an adsorbed Ir monomer on Au(111) stretched biaxially by 3% was studied in r2SCAN+rVV10 (remark: the adatom is metastable, as it's lower once it enters or rearranges the surface; functionals disagree on its spin), where its distance to the nearest Au atom (at its lowest site) equals 2.54 Å, its height above the clean surface's outermost atom (at its lowest site) equals 1.54 Å, its Bader charge (at its lowest site) equals 0.03 e and its magnitude of its Hirshfeld spin moment (at its lowest site) equals 1.18 μB.